Calculated properties

compound  system  method  remark  ⁷¹Ga quadrupolar coupling constant C_Q [MHz]
amorphous InGaZnO4 (cooled at 3 K/ps)  Ga atom (bonded to 4 O at 1.82 to 1.85 Å), defect-free, quenched sample 3  LAK on r²SCAN geometries  such values missed their lab check; a learned potential made the glass; the sign means little, as η is near 1  -9.0